Simulation summary

compound & space group & functional & result \\
\hline
(0001) KHf$_{2}$Zr$_{2}$N$_{5}$ surface & No. 166 & r2SCAN+rVV10 & work function 2.6 eV \\
Ge4TeSe3 & P3m1 & DFT-HSE06 & calculated least direct gap 0.39 eV; calculated band gap with spin-orbit coupling 0.25 eV \\
Sn$_{3}$SiO$_{5}$ & No. 4 & DFT-r2SCAN & net magnetic moment 0.0 μB/atom \\
CaHg2Cd3F12 & Pmm2 & r2SCAN+rVV10 & net magnetic moment 0.0 μB/atom \\
LiRhSeS & No. 160 & DFT-r2SCAN & bulk modulus 60 GPa \\
Sr$_{12}$Be$_{17}$O$_{29}$ & No. 216 & DFT-r2SCAN & density 3.59 g/cm³; energy above competing phases 6 meV/atom; cohesive energy 5.87 eV/atom \\
(010) ZnNiSi$_{2}$O$_{6}$ surface & No. 15 & r2SCAN+U & ionization energy 7.2 eV \\
Ir4Si5 & P21/m & DFT-r2SCAN & bulk modulus 218 GPa \\